{"formula": "Se4SiSn", "sg": "No. 112", "xc": "r²SCAN+SOC", "remark": "The undoped crystal's own electrons and holes change the coefficient by 10 μV/K or more up to 10¹⁸ per cm³ at 600 K and up to 10¹⁹ at 900 K, and the second set's often at heavier doping and lower temperature too. Those values, of which some even have their sign reversed, hang on the gap, and on giving electrons and holes the same relaxation time. r2SCAN usually makes a gap too narrow. HSE06 gives these bands a gap of 1.21 eV", "n_i(600 K) [per cm³]": 7.2e+16, "n_i(900 K) [per cm³]": 1.4e+18}
{"formula": "Al4GaP5", "sg": "No. 44", "xc": "r²SCAN+SOC", "n_i(900 K) [per cm³]": 9.1e+14}
{"formula": "Ag6O6Te", "sg": "No. 148", "xc": "r²SCAN+SOC", "remark": "The undoped crystal's own electrons and holes change the coefficient by 10 μV/K or more up to 10¹⁹ per cm³ at 600 K and up to 10²⁰ at 900 K, and the second set's often at heavier doping and lower temperature too. Those values, of which some even have their sign reversed, hang on the gap, and on giving electrons and holes the same relaxation time. r2SCAN usually makes a gap too narrow. HSE06 gives these bands a gap of 1.20 eV", "n_i(300 K) [per cm³]": 2.3e+16, "n_i(600 K) [per cm³]": 3.5e+18, "n_i(900 K) [per cm³]": 2.3e+19}
{"formula": "Ge2TeSe", "sg": "R3m", "xc": "HSE06+SOC", "n_i(300 K) [per cm³]": 4.5e+16, "n_i(600 K) [per cm³]": 2.3e+18, "n_i(900 K) [per cm³]": 1.1e+19}
{"formula": "CNb2", "sg": "No. 62", "xc": "r²SCAN+SOC", "remark": "The undoped crystal's own electrons and holes change the coefficient by 10 μV/K or more up to 10²¹ per cm³ at 300 K, up to 10²¹ at 600 K and up to 10²¹ at 900 K, and the second set's often at heavier doping and lower temperature too. Those values, of which some even have their sign reversed, hang on the overlap, and on giving electrons and holes the same relaxation time. r2SCAN can close a real gap", "n_i(300 K) [per cm³]": 7.8e+20, "n_i(600 K) [per cm³]": 9.4e+20, "n_i(900 K) [per cm³]": 1.2e+21}
{"formula": "BaSb2Sr2", "sg": "No. 164", "xc": "r²SCAN+SOC", "remark": "The undoped crystal's own electrons and holes change the coefficient by 10 μV/K or more up to 10¹⁸ per cm³ at 900 K, and the second set's often at heavier doping and lower temperature too. Those values hang on the gap, and on giving electrons and holes the same relaxation time. r2SCAN usually makes a gap too narrow. HSE06 gives these bands a gap of 1.58 eV", "n_i(900 K) [per cm³]": 5e+16}
{"formula": "As2BaSr", "sg": "No. 189", "xc": "r²SCAN+SOC", "remark": "The undoped crystal's own electrons and holes change the coefficient by 10 μV/K or more up to 10¹⁸ per cm³ at 600 K and up to 10¹⁹ at 900 K, and the second set's often at heavier doping and lower temperature too. Those values, of which some even have their sign reversed, hang on the gap, and on giving electrons and holes the same relaxation time. r2SCAN usually makes a gap too narrow. HSE06 gives these bands a gap of 0.82 eV", "n_i(300 K) [per cm³]": 6.7e+14, "n_i(600 K) [per cm³]": 3.7e+17, "n_i(900 K) [per cm³]": 5e+18}
{"formula": "Cd3Mg2S4Te", "sg": "No. 119", "xc": "HSE06+SOC", "n_i(900 K) [per cm³]": 1.3e+15}